* aqueous cleavage of the Si-H bond in Si(SiH3)(OH)2-H (Si cluster model) by HF with H3O⁺, explicit solvation by 3 extra waters, 1 molar etchant in preassociated form, associative channel: ωB97M-V/C-PCM//B3LYP-D4 (remark: this method missed its lab check) free energy of activation ΔG_act (25 °C, max. rise from reactants or any prior minimum) 74.8 kJ mol⁻¹, base-10 logarithm of the per-bond Eyring rate in s⁻¹ at 25 °C and a pre-associated etchant concentration of 1 mol L⁻¹ -0.3
* cleavage of the Ti–O bond by aqueous Cl⁻ in the Ti(OH)3-OTi(OH)3 cluster model of TiO2, with 3 extra explicit water molecules and 1 M etchant, route where the new group first attaches to the metal: LC-ωPBE-D3(BJ)/SMD//B3LYP-D4 (remark: this method missed its lab check; the metal has fewer neighbors than in many solids, so may react far more easily than its film; the metal may hold too few waters; ωB97M-V's barriers on metals are below measured ones; forms with a further bridge, which can be much lower, were left out) free energy of activation ΔG_act (25 °C, max. rise from reactants or any prior minimum) 46.7 kJ mol⁻¹, log10 of the pseudo-first-order Eyring rate constant per bond in s⁻¹ at 25 °C and 1 mol/L etchant 4.6
* the aqueous cleavage of the Al-As bond of Al(OH)2(H2O)-AsH2 (a cluster model of AlAs) by HCl, 3 further explicit waters, etchant at 1 mol/L, its parts already together, direct path with no adduct: r2SCAN-D4/SMD//B3LYP-D4 (remark: this method missed its lab check; the metal has fewer neighbors than in many solids, so may react far more easily than its film; the metal may hold too few waters; ωB97M-V's barriers on metals are below measured ones) ΔG‡(25 °C, largest rise from reactants or any earlier minimum, incl. off-path) 38.2 kJ mol⁻¹, base-10 logarithm of the per-bond Eyring rate in s⁻¹ at 25 °C and a pre-associated etchant concentration of 1 mol L⁻¹ 6.1
* the aqueous cleavage of the Si-Ge bond of SiH2(GeH3)-GeH3 (a cluster model of SiGe) by OH⁻, 1 further explicit water, etchant at 1 mol/L, associative path: ωB97M-V/SMD//B3LYP-D4 (remark: this method missed its lab check; with so few waters the barrier may be far off; ωB97M-V's barriers for Ge and SiGe are far above those from measured etch rates) free energy of activation ΔG_act (25 °C, max. rise from reactants or any prior minimum) 38.7 kJ mol⁻¹, log10 of the pseudo-first-order Eyring rate constant per bond in s⁻¹ at 25 °C and 1 mol/L etchant 6.0, log10 k_Eyring (second order, per bond, k in L mol⁻¹ s⁻¹, dilute limit, 25 °C) 6.0
* the aqueous oxidation of the In-Sb bond of InCl2(H2O)-SbH2 (a cluster model of InSb) by Br2, 3 further explicit waters, etchant at 1 mol/L, multistep oxidation: ωB97M-V/C-PCM//B3LYP-D4 (remark: this method missed its lab check; rough, as its top isn't a saddle; the metal has fewer neighbors than in many solids, so may react far more easily than its film; the metal may hold too few waters; ωB97M-V's barriers on metals are below measured ones) free energy of activation ΔG_act (25 °C, max. rise from reactants or any prior minimum) 26.6 kJ mol⁻¹, log10 of the pseudo-first-order Eyring rate constant per bond in s⁻¹ at 25 °C and 1 mol/L etchant 8.1
* Si–O bond-breaking reaction between H3PO4 and SiF3-OH with participation of H3O⁺ under aqueous conditions, explicit solvation by 3 extra waters, 1 molar etchant in preassociated form, associative channel: ωB97M-V/C-PCM//B3LYP-D4 (remark: this method missed its lab check) free energy of activation ΔG_act (25 °C, max. rise from reactants or any prior minimum) 75.3 kJ mol⁻¹, base-10 logarithm of the per-bond Eyring rate in s⁻¹ at 25 °C and a pre-associated etchant concentration of 1 mol L⁻¹ -0.4
* the aqueous cleavage of the Ge-Si bond of GeH2(OH)-SiH3 (a cluster model of SiGe) by water (helped by H3PO4), 3 further explicit waters, etchant at 1 mol/L, an alternative to the lowest path found, direct path with no adduct: PBE0-D3(BJ)/SMD//B3LYP-D4 (remark: this method missed its lab check; ωB97M-V's barriers for Ge and SiGe are far above those from measured etch rates) free energy of activation ΔG_act (25 °C, max. rise from reactants or any prior minimum) 171.8 kJ mol⁻¹
* Si-N bond-breaking reaction in wet etching of silicon nitride by aqueous F⁻ (cluster model Si(NH2)3-NH2), with 2 extra explicit water molecules and 1 M etchant, via an associative route: r2SCAN-D4/SMD//B3LYP-D4 (remark: this method missed its lab check; ωB97M-V's Si-N barriers are far below those from measured etch rates) free energy of activation ΔG_act (25 °C, max. rise from reactants or any prior minimum) 61.7 kJ mol⁻¹, log10 of the pseudo-first-order Eyring rate constant per bond in s⁻¹ at 25 °C and 1 mol/L etchant 2.0
* reaction of the HF2⁻ anion with SiF3–OSiH3 (model compound for SiO2) that cleaves the Si–O linkage in water, with 3 extra explicit water molecules and 1 M etchant, via an associative route other than the lowest route identified: ωB97M-V/C-PCM//B3LYP-D4 (remark: this method missed its lab check) free energy of activation ΔG_act (25 °C, max. rise from reactants or any prior minimum) 25.2 kJ mol⁻¹
* H3PO4-facilitated splitting of the Si–N linkage of Si(NH2)2F-NHSiH3 (a molecular model of silicon nitride) by water in aqueous media, with 3 extra explicit water molecules and 1 M etchant, via an associative route: PBE0-D3(BJ)/SMD//B3LYP-D4 (remark: this method missed its lab check; probably overstates the barrier, as another protonated group would leave first; another of the molecules may react from a side branch more easily; ωB97M-V's Si-N barriers are far below those from measured etch rates) free energy of activation ΔG_act (25 °C, max. rise from reactants or any prior minimum) 65.3 kJ mol⁻¹, log10 of the pseudo-first-order Eyring rate constant per bond in s⁻¹ at 25 °C and 1 mol/L etchant 1.4
* aqueous-phase hydrolysis of the Si-O linkage by water in the Si(OH)F2-OSiH3 cluster representing SiO2, without additional explicit water molecules, etchant 1 mol L⁻¹, associative route other than the lowest path found: LC-ωPBE-D3(BJ)/SMD//B3LYP-D4 (remark: this method missed its lab check; the vibrations don't confirm a saddle) free energy of activation ΔG_act (25 °C, max. rise from reactants or any prior minimum) 119.2 kJ mol⁻¹
* wet-etch step in which H2SO4 in water breaks the Al-N bond of the AlN cluster model Al(OH)2(H2O)-NHAl(OH)2(H2O), pathway with the new ligand coordinating to the metal first, 3 additional explicit waters, preformed etchant complex at 1 mol/L: ωB97M-V/C-PCM//B3LYP-D4 (remark: this method missed its lab check; the metal has fewer neighbors than in many solids, so may react far more easily than its film; the metal may hold too few waters; ωB97M-V's barriers on metals are below measured ones; forms with a further bridge, which can be much lower, were left out) free energy of activation ΔG_act (25 °C, max. rise from reactants or any prior minimum) 82.2 kJ mol⁻¹, base-10 logarithm of the per-bond Eyring rate in s⁻¹ at 25 °C and a pre-associated etchant concentration of 1 mol L⁻¹ -1.6
* the aqueous cleavage of the Si-Br bond of Si(SiH3)3-Br (a cluster model of silicon after a halogen's etch) by F⁻, 2 further explicit waters, etchant at 1 mol/L, associative path: r2SCAN-D4/SMD//B3LYP-D4 (remark: this method missed its lab check; rough, as its top isn't a saddle) free energy of activation ΔG_act (25 °C, max. rise from reactants or any prior minimum) 27.5 kJ mol⁻¹, log10 of the pseudo-first-order Eyring rate constant per bond in s⁻¹ at 25 °C and 1 mol/L etchant 8.0
* the aqueous cleavage of the Si-C bond of Si(OH)3-C2H5 (a cluster model of a low-k film, as made or after a plasma) by acid hydrolysis with H3O⁺, 3 further explicit waters, etchant at 1 mol/L, an alternative to the lowest path found, direct path with no adduct: DLPNO-CCSD(T)/CBS//B3LYP-D4 plus ωB97M-V/SMD solvation (remark: this method missed its lab check; probably too high, as the hydronium must stay beside the bond) free energy of activation ΔG_act (25 °C, max. rise from reactants or any prior minimum) 190.6 kJ mol⁻¹
* H3O⁺-assisted hydrolysis of Ge(OH)3–OGe(OH)3 (a cluster mimicking GeO2) at the Ge–O bond in water, with 6 extra explicit water molecules and 1 M etchant, via an associative route: r2SCAN-D4/SMD//B3LYP-D4 (remark: this method missed its lab check; probably too high, as the hydronium must stay beside the bond) free energy of activation ΔG_act (25 °C, max. rise from reactants or any prior minimum) 34.3 kJ mol⁻¹, log10 of the pseudo-first-order Eyring rate constant per bond in s⁻¹ at 25 °C and 1 mol/L etchant 6.8
* aqueous-phase acidic Si–Br hydrolysis with H3O⁺ in a Si(SiH3)3–Br cluster representing silicon after halogen etching, with 2 extra explicit water molecules and 1 M etchant, via an associative route: LC-ωPBE-D3(BJ)/SMD//B3LYP-D4 (remark: this method missed its lab check; rough, as its top isn't a saddle; probably too high, as the hydronium must stay beside the bond) free energy of activation ΔG_act (25 °C, max. rise from reactants or any prior minimum) 79.2 kJ mol⁻¹, log10 of the pseudo-first-order Eyring rate constant per bond in s⁻¹ at 25 °C and 1 mol/L etchant -1.1
* aqueous-phase hydrolysis of the Ge-O linkage by water in the Ge(SiH3)3-OH cluster representing SiGe, direct mechanism in pure water, no adduct, 3 extra explicit H2O: PBE0-D3(BJ)/SMD//B3LYP-D4 (remark: this method missed its lab check) free energy of activation ΔG_act (25 °C, max. rise from reactants or any prior minimum) 107.8 kJ mol⁻¹, log₁₀(k_TST/s⁻¹) per bond (pure H₂O, 25 °C) -6.1
* H2SO4-mediated Si–N bond cleavage in the SiF3-NHSiH3 cluster model of SiN_x in water, explicit solvation by 3 extra waters, 1 molar etchant in preassociated form, associative channel: PBE0-D3(BJ)/SMD//B3LYP-D4 (remark: this method missed its lab check; counts from a minimum that may not be reached; rough, as its top isn't a saddle; ωB97M-V's Si-N barriers are far below those from measured etch rates) ΔG‡(25 °C, largest rise from reactants or any earlier minimum, incl. off-path) 49.9 kJ mol⁻¹, base-10 logarithm of the per-bond Eyring rate in s⁻¹ at 25 °C and a pre-associated etchant concentration of 1 mol L⁻¹ 4.1